Mo2SSe3 in P-3m1 | GFN1-xTB (tight binding) (remark: doubtful: it relaxed to a cell whose proportions differ from the given one's by over 8%) | mean atomic volume: 19.6 Å3/atom